First-principles data

B on Si's site with added H near the interface of SiO2 on Si0.75Ge0.25(001) strained to Si, at a depth of 3.5 Å in the Si₀.₇₅Ge₀.₂₅ from interface 1 by HSE06 (remark: one site in one model; one charge is only metastable; its depth differs with its charge; this method missed its lab check) -> defect transition level (-1/-2) above EV of Si₀.₇₅Ge₀.₂₅ 1.21 eV
near-interface hydrogen interstitial in HfO₂/SiO₂/strained Si₀.₇₅Ge₀.₂₅(001) (lattice-matched in plane to Si), 0.3 Å into the amorphous SiO2 from interface 4, the lower (001) face of Si0.75Ge0.25 against SiO2, bonded to 1 O at charge +1, bonded to 1 Si at charge -1 by TASK (remark: one site in one model; one charge is only metastable; its rebonding leaves an atom further out short of a bond; not converged with the cell's size; its depth differs with its charge; the same calculation in HSE06 missed its lab check) -> defect transition level (0/-1) above EV of Si₀.₇₅Ge₀.₂₅ -1.10 eV
Si vacancy with added H near the interface of pseudomorphic Si0.75Ge0.25 on Si(001), at a depth of 3.4 Å in the Si₀.₇₅Ge₀.₂₅ from interface 1 by HSE06 (remark: one site in one model; this method missed its lab check) -> defect transition level (0/-1) above EV of Si₀.₇₅Ge₀.₂₅ 0.39 eV